First-principles data

Within DFT (PBE), W7Nb in P-4m2 (+0.8% uniaxial strain along [100]) (remark: doubtful) is found to have a DOS within ~0.2 eV of E$_{F}$ of 0.446 states/eV per atom.

hexagonal TaNbC$_{2}$ in No. 187 (ε$_{biax}$ = -1.2% in the (10$\bar{1}$0) plane) was studied in DFT (PBE), where its DOS within ~0.2 eV of E$_{F}$ equals 0.214 states/eV per atom, its E$_{strained}$ − E$_{unstrained}$ equals 7.711 meV atom⁻¹ and its mean in-plane normal stress in the tension-positive convention equals -8.421 GPa.

Within DFT (PBEsol), orthorhombic Pd$_{3}$Au$_{3}$Sn$_{2}$ in No. 25 is found to have a DOS within ~0.2 eV of E$_{F}$ of 0.396 states/eV per atom.

trigonal WTiSSe$_{3}$ in No. 156 was studied in DFT (PBEsol), where its DOS within ~0.2 eV of E$_{F}$ equals 0.218 states/eV per atom.